First-principles data

Compound & Symmetry & System & Method & Remark & Energy of formation [eV/atom] & expt. \\
\hline
PbSSe₂Zn₂ & #164 & - & PBE & - & -0.4 & - \\
CoIr₇Ti₄ & #12 & - & BLYP & doubtful: it includes the strain energy of another functional's geometry & -0.4 & - \\
InLiSe₄Zn₂ & #121 & - & PBE & - & -0.8 & - \\
Zr2S3Se & - & sheet & PBEsol & - & -1.5 & - \\
CuNd₂S₄ & #139 & - & PET-OMat-S (machine-learned potential) & - & -1.4 & - \\
Al₂CoPt₂Ti & #38 & - & PBEsol & doubtful: it includes the strain energy of another functional's geometry & -0.8 & - \\
Zn2TeS & Cm & - & r2SCAN & - & -0.7 & - \\
Hf3ZrO8 & P1 & - & SCAN & doubtful: it includes the strain energy of another functional's geometry & -3.9 & - \\
SrCaSn2O6 & Fm-3m & - & AM05 & doubtful: it includes the strain energy of another functional's geometry & -2.1 & - \\
Ge3Pb2C3 & P3m1 & - & PBEsol & doubtful: it includes the strain energy of another functional's geometry & 0.5 & - \\
Ni₃PtSi₄ & #6 & - & LDA & doubtful: it includes the strain energy of another functional's geometry & -0.6 & - \\
AlAs₄Ga₃ & #115 & - & PBEsol & - & -0.3 & - \\
MoNRu & #129 & - & r2SCAN & doubtful: it includes the strain energy of another functional's geometry & 0.3 & - \\
Bi₂Co₄LiP & #123 & - & PBEsol & - & -0.1 & - \\
HfSi₄TiZr₂ & #6 & - & revTPSS & doubtful: it includes the strain energy of another functional's geometry & -1.0 & - \\
Cd₂Hg₃Te₆Zn & #156 & P3m1 ordered phase, 30% dissimilar pairs & PET-OMAD-S (machine-learned potential) & - & -0.2 & - \\
Al₆CuIr & #187 & - & revTPSS & doubtful: it includes the strain energy of another functional's geometry & -0.3 & - \\
In4SSeTe4 & C2/m & - & r2SCAN & doubtful: it includes the strain energy of another functional's geometry & -0.4 & - \\
Ag₂Cu₃Ni₃Pd₄ & #156 & - & PBEsol & - & 0.1 & - \\
ClHg₂I & #107 & - & rev-vdW-DF2 & - & -0.5 & - \\
CoGe₂S₄Zn & #123 & - & PET-OMat-S (machine-learned potential) & - & 0.1 & - \\
MgS & P63mc & - & PBE & - & -1.4 & MgS (Fm-3m): formation enthalpy -346 kJ/mol (298.15 K) \\
Al₂CuS₅Sn & #156 & - & LDA & doubtful: it includes the strain energy of another functional's geometry & -0.8 & - \\
3C-carborundum & - & - & LAK & doubtful: it includes the strain energy of another functional's geometry & -0.3 & formation enthalpy -62.7 kJ/mol (3C, 298 K) \\
Ag₂PtZn & #123 & - & PBEsol & - & 0.0 & - \\
H₃KMn & #221 & - & PET-OMat-S (machine-learned potential) & - & 0.0 & - \\
LaMg₅Y₄ & #123 & - & PET-OMAD-S (machine-learned potential) & - & -0.1 & - \\
CaO₆SrTi₂ & #65 & - & MACE-MPA-0+D3(BJ) (machine-learned potential) & - & -3.4 & - \\
BaO₆Ru₂Sr & #123 & - & MACE-MPA-0 (machine-learned potential) & - & -1.9 & - \\
Cd₄S₃Se₃Zn₂ & #156 & - & PBEsol & - & -0.6 & - \\
Ac₃Ge & #194 & - & PET-OMat-S (machine-learned potential) & - & -0.2 & - \\
Ba₂O₆TaTi & #123 & - & PW91 & - & -3.2 & - \\